{"formula": "partially Br-exchanged AlN(10-10) (6.5 NH2 per nm² replaced by Br), originally with one NH2 on each top Al and one H on each top N", "case": "reaction NH2(surface) + HBr(g) → Br(surface) + NH3(g), lateral cell area of 0.93 nm²", "xc": "RPBE//r2SCAN+rVV10", "remark": "not checked against measurements", "average reaction energy from zero to this coverage [eV]": -0.52, "ΔEr averaged over the coverage interval starting at 4.3 nm⁻² and ending at this coverage [eV]": -0.02}
{"formula": "4H-SiC", "sg": "P63mc", "case": "Al_{Si}-Cl_{C} associate, 4H polytype, charge -2, on the C site with 4 Si at 1.88 to 1.90 Å and the Si site with 4 C at 1.88 to 1.89 Å, atom: Si with 3 C at 1.85 Å and 3 Si at 2.47 to 2.49 Å, 2.6 Å from the defect", "xc": "PBEsol ΔSCF on r2SCAN geometries", "remark": "such values missed their lab check; the frozen core may make Si's shifts 10 to 20% too large", "ΔEB(Si 2p) relative to the same site in the perfect lattice [eV]": -1.57, "Si 2p BE shift referenced to the mean over Si sites in the pristine host [eV]": -1.54}
{"formula": "cassiterite (SnO2)", "case": "Ag_{Sn}, total magnetic moment 0 μB for q = +1 and 1 μB for q = 0", "xc": "r2SCAN meta-GGA", "remark": "from an extrapolated curve; such barriers missed their lab check, and real ones can be far lower", "classical electron-capture energy barrier from the crossing of the configuration-coordinate curves, initial charge +1 [eV]": 0.23}
{"formula": "reaction Hf(NH2)CpCl2* + H* → Hf(NH2)CpCl* + HCl* on Hf/N-terminated HfN(100)", "xc": "rev-vdW-DF2", "remark": "this method missed its lab check; freeing the products takes more than this barrier; only an estimate, as no saddle converged; a reactant or product has no intact minimum", "Ea relative to separately adsorbed reactants [eV]": 2.25}
{"formula": "monoclinic HfO2(001) after amination, bearing bridging NH2 at 3.8 nm⁻² and bridging OH at 3.8 nm⁻²", "case": "band of the N-H stretch of weakly hydrogen-bonded NH bonded to two Hf and Si (one mode per cell) at the reacting site after the step N-H* + SiMe3(NMe2) → N-SiMe3* + HNMe2, lateral cell size 1.1 nm²", "xc": "rev-vdW-DF2", "remark": "not checked against measurements; the product may have lower forms", "surface-normal component of the infrared intensity per cell [km/mol]": 3.2}
{"formula": "GaAs (F-43m) with Cl on 3.12% of the As sites (6.9×10²⁰ cm⁻³)", "case": "periodic array of neutral dopants, at the undoped r2SCAN lattice, site symmetry mm2, no spin-orbit coupling", "xc": "r2SCAN meta-GGA", "remark": "not checked against measurements", "CBM-referenced L-valley energy of the dopant-free host [eV]": 0.409, "change from undoped to doped in the band-edge-referenced energy of the L conduction valley [eV]": -0.105}
{"formula": "ordered Hf0.5Zr0.5O2", "sg": "Pc", "case": "C_{O}-Mg_{Hf} associate, polar orthorhombic phase, Hf and Zr in alternate (001) planes, charge -1, spin 1/2, on the O site with 2 Hf and 1 Zr at a mean 2.11 Å, about C1 symmetry, nucleus: O with 2 Hf at 2.06 to 2.38 Å and 2 Zr at 2.14 to 2.18 Å, 2.51 Å from the atom with the most spin", "xc": "r2SCAN on HSE06 geometries", "electric quadrupole interaction constant eQV_zz/h of O-17 [MHz]": -1.24, "local spin population from Voronoi analysis [electrons]": 0.042}
{"formula": "an O vacancy near the interface of HfO2 on GaN(0001)", "case": "1.5 Å into the amorphous HfO2 from interface 2, the N face, (000-1), of GaN against HfO2, at a site bonded to 3 Hf", "xc": "TASK", "remark": "one site in one model; the defect moves or rebonds away from this site; the same calculation in HSE06 missed its lab check", "disproportionation energy U_eff for 2 D^q → D^(q+1) + D^(q−1), q = 0 [eV]": 1.68, "disproportionation energy U_eff for 2 D^q → D^(q+1) + D^(q−1), q = -1 [eV]": 0.16}
{"formula": "PH3 adsorbed on bare Au(111)", "case": "coverage 0.86 per nm², intact", "xc": "RPBE", "remark": "the real surface's reconstruction is left out", "shortest bond from adsorbate P to surface Au [Å]": 2.41}
{"formula": "trigonal YOF", "case": "Ir_{Y}", "xc": "r2SCAN with HSE06 band edges", "remark": "spin-orbit coupling matters here, and is left out; less sure for a partly filled d or f shell; a charge may not be stable; an unsure finite-size correction; the carriers may be the host's own; the host's gap may be too narrow", "(+4/+3) level relative to the valence band maximum [eV]": 0.01, "(+4/+3) level's depth below the conduction band minimum [eV]": 6.63}
{"formula": "free-standing La2O3 (01-11) thin film of 6 cation layers (hexagonal, P-3m1)", "case": "indexed using lattice parameters 3.9, 3.9 and 6.1 Å, 2×1 simulation cell, 3 HF per 55 Å² added to each of the two surfaces", "xc": "r2SCAN on r2SCAN+rVV10 geometries", "remark": "not checked against measurements; sensitive to the arrangement of H", "absolute electrostatic potential energy difference between the vacuum regions on either side of the slab [eV]": 0.01}
{"formula": "TaF3(OH)⁻ formation by electron attachment to gas-phase TaF4(OH) with loss of a neutral fluorine atom", "xc": "CCSD(T)//ωB97X-D3(BJ)", "remark": "not checked against measurements", "thermochemical threshold Eth(0 K) [eV]": 4.38}
{"formula": "bond-breaking step MoO2I2* → MoOI2* + O* on iodine-precovered molybdenum (321), 5.4 I nm⁻²", "case": "simulation cell of 1.11 nm² in the surface plane", "xc": "RPBE//rev-vdW-DF2", "remark": "the barrier may be far too high, as the path may not begin at the reactant's lowest pose", "apparent activation barrier, referenced to the gas-phase reactant [eV]": -0.41, "ETS(covered) − ETS(clean), both relative to the gas phase [eV]": 4.32}
{"formula": "reaction Ni(PF3)* → Ni* + PF3* on Ni-terminated δ-Ni2Si(100) (axes b < a < c) precovered with 1.9 PF3 per nm²", "case": "simulation cell of 1.05 nm² in the surface plane", "xc": "rev-vdW-DF2", "remark": "this method puts whole depositions too far uphill", "surface reaction energy ΔE, each adsorbate in its own cell [eV]": 0.02}
{"formula": "gaseous FeCp2", "case": "name: bis(cyclopentadienyl)iron", "xc": "binary-encounter-Bethe (BEB) theory on G0W0 levels//ωB97X-D3(BJ)", "remark": "not checked against measurements", "total EI cross section (8 eV) [Å²]": 0.267, "total EI cross section (10 eV) [Å²]": 1.28, "total EI cross section (12 eV) [Å²]": 2.86, "total EI cross section (15 eV) [Å²]": 6.01, "total EI cross section (20 eV) [Å²]": 11.9, "total EI cross section (30 eV) [Å²]": 20.5}
{"formula": "a rearranged form of amorphous Al2O3 with F, after adsorbing 7.2 HF per nm²", "case": "1.11 nm² cell", "xc": "r2SCAN+rVV10", "remark": "a rebuilt layer, which a real surface needn't reach; one patch of a glass that a learned potential made", "LUMO level of the upper half of the slab relative to vacuum [eV]": -2.39}
{"formula": "amorphous phase of In-Ga-Zn-O with 3:2:1 cation stoichiometry", "case": "O atom (bonded to 1 In and 2 Ga; 2.89 Å from the defect) at an O vacancy (charge +2; the missing O was bonded to 1 In and 2 Ga; nearest metals Ga at 1.7 Å, In at 2.4 Å, Ga at 2.9 Å, Ga at 3.0 Å and In at 3.4 Å)", "xc": "r2SCAN meta-GGA", "remark": "such values missed their lab check; a learned potential made the glass; includes a lasting rearrangement of the glass", "C_Q(¹⁷O) [MHz]": 5.05, "η (EFG)": 0.14}
{"formula": "MgZn7Se8", "sg": "F-43m", "case": "Ru on Zn's site, an ordered alloy, on the 4b site with 4 Se neighbours at a mean 2.47 Å", "xc": "DD-RSH-CAM", "distance between Ru and its nearest neighbor Se in the -1 charge state [Å]": 2.54, "magnitude of the Ru displacement from its lattice site for defect charge -1 [Å]": 0.01}
{"formula": "clean Re(0001)", "case": "ordered monolayer of the amine C18H39N (R-NH2 → RNH2*, R = octadecyl), 3.81 × 10¹⁴ molecules/cm², 1 per cell", "xc": "BEEF-vdW on rev-vdW-DF2 geometries", "remark": "this kind of calculation missed its lab check; such changes were mostly too negative", "work function difference (coated minus uncoated) [eV]": -2.61}
{"formula": "threefold-coordinated Ge with two Si and one Ge neighbours and an unpaired dangling bond, near SiO2 on relaxed Si0.5Ge0.5(001)", "case": "0.5 Å into the Si0.5Ge0.5 from interface 2, total charge 0, reaction: Ge• + HCl → Ge-Cl + H", "xc": "HSE06 hybrid DFT", "remark": "one path at one site in one model; the released atom ends up bonded, not free; not checked against measurements", "relative energy of the initial state (zero: separated neutral dangling bond and HCl gas molecule) [eV]": 0.81, "FS energy referenced to the separated reactants, neutral dangling bond and gas-phase HCl [eV]": 0.19}
{"formula": "(101) face of alpha-cristobalite (SiO2) bearing 4.9 fluorine atoms per square nanometer", "case": "C atom (bonded to 3 H and Al; one of 2 alike) of intact adsorbed AlMe2(OiPr), surface coverage 0.61 nm⁻²", "xc": "r2SCAN ΔSCF on r2SCAN+rVV10 geometries", "remark": "its lab check passed, but had no case like this", "C 1s binding energy (referenced to the vacuum level of the adsorbate-free surface, calibrated to one measured line) [eV]": 289.59}
{"formula": "bare GaN(10-10)", "case": "N atom (in NH2; bonded to 2 H, and to 2 Ga of the surface) of the adsorbed product of the step NH3 → NH2* + H* (NH3 dissociates at a bond to H), coverage 1.01 per nm²", "xc": "r2SCAN+rVV10", "remark": "the product may have lower forms", "nitrogen–hydrogen bond length [Å]": 1.02, "shortest N–Ga bond length to the surface [Å]": 2.03, "maximum N–Ga bond distance to the substrate [Å]": 2.15, "vertical offset Δz from the highest non-H atom of the pre-adsorption surface [Å]": 1.5}
{"formula": "pristine rutile GeO2(110) after adsorption of 3.7 HF/nm²", "case": "lateral cell area of 1.07 nm²", "xc": "r2SCAN+rVV10", "remark": "sensitive to the slab's thickness", "⟨q_Bader⟩, added H, CN_O = 1 [e]": 0.65, "average H–O bond length of added H bonded to 1 O [Å]": 0.982}
{"formula": "substitutional chlorine impurity (Cl_O) in amorphous In-Ga-Zn-O of composition In:Ga:Zn = 2:1:2", "case": "O site with Ga–O = 1.82 Å and In–O = 2.17, 2.27, 2.31 Å before defect formation", "xc": "HISS", "remark": "a learned potential made the glass; not checked against measurements; one site in one model", "Fermi level, counted upwards from the conduction band minimum, at which the ion takes two electrons and parts into a neutral O vacancy and a distant ion (charge +1) [eV]": 0.42}
{"formula": "the reaction Ru(dmbd)(CO)3* → Ru(CO)3* + dmbd* on Al-terminated RuAl(100) precovered with 16.1 H per nm²", "case": "1.61 nm² cell, dmbd: 2,3-dimethylbutadiene", "xc": "r2SCAN+rVV10//rev-vdW-DF2", "remark": "the same calculation in rev-vdW-DF2 missed its lab check on clean surfaces' barriers; DFT didn't follow the whole path; the clean surface's value is doubtful; it binds differently on the clean surface", "ETS(covered) − ETS(clean), both relative to the gas phase [eV]": -1.62}
{"formula": "amorphous InGaZnO4 surface carrying 6.9 × 10¹⁴ OH/cm²", "case": "loss peak (mostly the O-H stretch of hydrogen-bonded OH bonded to Ga and In) in the infrared difference spectrum (after less before, reacting groups only, field normal to the surface, 20 cm-1 line width) of the step O-H* + AlMe3 → O-AlMe2* + CH4, lateral cell size 1.2 nm²", "xc": "r2SCAN+rVV10", "remark": "not checked against measurements; one small patch, and a learned potential made the glass; the product may have lower forms", "IR intensity loss per cell (equivalent single line of the same peak height) [km/mol]": 9.3}
{"formula": "Co at the Cu(111)/h-BN interface (coherent, 2 BN layers)", "case": "optimal segregation site, A = 0.66 nm² per solute, coincidence lattice of 1:1 surface meshes, azimuthal rotation 0°, BN strained by 0.7% and 0.7%", "xc": "r2SCAN+rVV10", "remark": "an idealized interface, with no sites tried inside the BN", "r_min(Co–Cu) measured from the solute [Å]": 2.49, "net Bader charge of the Co solute [e]": 0.21, "on-site moment of the Co solute by Hirshfeld population analysis [μB]": 1.83, "Voronoi polyhedral volume of the Co solute atom [Å³]": 11.2}
{"formula": "a shorted capacitor of wurtzite Al0.86Sc0.14N (0001) between Al(111) electrodes", "case": "8 cation planes thick, ordered alloy with zigzag chains of the rarer cation, fcc Al strained to fit the film, abrupt single-domain model", "xc": "TASK on r2SCAN+rVV10 geometries", "remark": "the same calculation in HSE06 missed its lab check; an electrode reconstructed", "n-type Schottky barrier with polarisation pointing away from the interface [eV]": 1.62, "electron barrier Φe at the interface with positive bound polarization charge [eV]": 1.92, "hole barrier height for polarization directed away from the interface [eV]": 2.96, "hole barrier height for polarization directed toward the interface [eV]": 2.66}
{"formula": "W", "sg": "Im-3m", "case": "ordered alloy with Zr on 1 of 16 W sites, neutral W15Zr cell of symmetry Pm-3m, in tension along [100], other stresses relaxed", "xc": "r2SCAN meta-GGA", "E_strain at tensile strain ε = 15% [meV per atom]": 298.1, "E_strain at tensile strain ε = 17.5% [meV per atom]": 368.7, "E_strain at tensile strain ε = 20% [meV per atom]": 436.1}
{"formula": "amorphous phase of In-Ga-Zn-O with 1:3:6 cation stoichiometry", "case": "Zn atom (bonded to 4 O; 2.73 Å from the defect) at interstitial H (charge +1; as a hydroxyl; nearest metals Ga at 2.2 Å, Zn at 2.3 Å, Zn at 2.3 Å, Zn at 2.7 Å and Zn at 2.8 Å)", "xc": "LAK on r2SCAN geometries", "remark": "such values missed their lab check; a learned potential made the glass; includes a lasting rearrangement of the glass", "nuclear quadrupole coupling constant C_Q of ⁶⁷Zn [MHz]": 24.3}
{"formula": "β-Si3N4(0001) with 6.0 NH2/nm² and 6.0 NH/nm²", "case": "band of the antisymmetric B-H stretch of BH2 bonded to B and N (2 modes per cell) at the reacting site after the step N-H* + B2H6 → N-B2H5* + H2, lateral cell size 1.5 nm²", "xc": "DFT (PBEsol)", "remark": "not checked against measurements; the product may have lower forms; rough, from few k-points", "IIR per cell (in-plane, x + y) [km/mol]": 330}
{"formula": "gaseous InBr3(thf)", "case": "name: tribromo(tetrahydrofuran)indium", "xc": "binary-encounter-Bethe (BEB) theory on G0W0 levels//ωB97X-D3(BJ)", "remark": "not checked against measurements", "electron kinetic energy at the ionisation cross-section peak (E_peak) [eV]": 70}